{"compound": "cesium calcium tin chloride Cs5Ca2Sn2Cl13", "space_group": "I4mm", "method": "r2SCAN+rVV10", "total magnetic moment per atom [μB per atom]": 0.00}
{"compound": "BiSbCl6", "space_group": "R3", "method": "HSE06+D3", "total magnetic moment per atom [μB per atom]": 0.00}
{"compound": "LiYPtSn intermetallic", "space_group": "F-43m", "method": "DFT (r2SCAN)", "formation energy per atom [eV per atom]": -0.99}
{"compound": "olivine-type Ca2SiS4", "system": "site: Ca2", "method": "r2SCAN+U, at the ground state's structure", "predicted position of the Eu(II) 5d state below the host CB edge [eV]": 0.44}
{"compound": "SrMnO3", "space_group": "Pm-3m", "method": "DFT (r2SCAN)", "largest atomic magnetic moment [Bohr magnetons]": 2.39, "μ0M [T]": 0.00, "energy gain of the FM state over the most stable alternative spin configuration [meV per magnetic atom]": -107, "observed": "ordered moment 2.6 μB (cubic, for Mn, 77 K)"}
{"compound": "ytterbium platinum silicide YbPt2Si2", "space_group": "I4/mmm", "system": "(103) surface plane", "method": "DFT (r2SCAN)", "workfunction [eV]": 4.18}
{"compound": "ruthenium iridium phosphide Ru3Ir5P4", "space_group": "P-43m", "method": "DFT (r2SCAN)", "mass density [g/cm^3]": 13.60, "energy of cohesion [eV per atom]": 6.12, "electronic density of states at the Fermi level N(EF) [per eV per atom]": 0.73}
{"compound": "Ge_(1−x)Si_x (x = 15%) doped with 10^19.8 cm⁻³ Ga and grown at 575 °C", "method": "VASP (PBEsol with hybrid band edges)", "log₁₀ of the valence-band hole concentration in cm⁻³": 19.80, "supersaturation in energy terms [eV]": -0.180}
{"compound": "WS2 (dopant: Nb, doping density: 10^20.56/cm³, growth: 1050 °C at anion share 0.8)", "method": "VASP (PBEsol with hybrid band edges)", "remark": "an upper limit", "log10 of the compensating charge concentration in cm⁻³": 12}
{"compound": "lead indium fluoride PbInF7", "space_group": "P-1", "method": "r2SCAN+rVV10", "energy separation between the highest and second-highest valence bands at the VBM k-point [eV]": 0.14, "closest approach in energy of the next band to the lowest conduction band in the vicinity of the CBM [eV]": 1.79, "closest approach in energy of the top valence band to the next lower band around the VBM [eV]": 0.04, "abs(Ec↑ − Ec↓) [eV]": 0.00, "depth of the highest opposite-spin valence state below the valence band maximum [eV]": 0.00}
{"compound": "TlGeSbO6", "space_group": "P312", "method": "r2SCAN+rVV10", "total magnetic moment per atom [μB per atom]": 0.00}
{"compound": "NdPdSb", "space_group": "P63/mmc", "method": "DFT (r2SCAN)", "remark": "4f levels left out", "theoretical Eg [eV]": 0.00}
{"compound": "H|Si3|CH3 at +2% strain with 15×10¹² holes per cm²", "method": "VASP (PBE, rigid bands)", "electric-field-induced change in Eg [meV]": -26, "gate bias (VG) [V]": -1.51, "capacitance-equivalent SiO₂ thickness [nm]": 1.75}
{"compound": "AcIn intermetallic", "space_group": "Pm-3m", "system": "(110) surface plane", "method": "r2SCAN+rVV10", "workfunction [eV]": 3.19}
{"compound": "strontium rhodium germanide SrRhGe3", "space_group": "I4mm", "method": "DFT (r2SCAN)", "V/N [A^3/atom]": 20.1}
{"compound": "AlN:Mg (50% GaN, [Mg] = 10^15 cm⁻³, growth temperature 1400 °C, anion share 1)", "method": "VASP (PBEsol)", "acceptor binding energy [eV]": 0.235}